[HISS] As dangling bond (backed by one As, one Ga and one In) with added F near the interface of Al2O3 on As-terminated In0.5Ga0.5As(001), 1.3 Å deep in In0.5Ga0.5As, measured from interface 2, its As-terminated (001) bottom face adjoining Al2O3 (remark: one site in one model; one charge is only metastable; a lower structure may be missing; the passivant doesn't stay bonded at the defect; the defect moves or rebonds away from this site; a nearby site is lower; a lower state of another sort isn't counted; the same calculation in HSE06 missed its lab check): 0/-1 trap level above the In0.5Ga0.5As valence band edge = -0.17 eV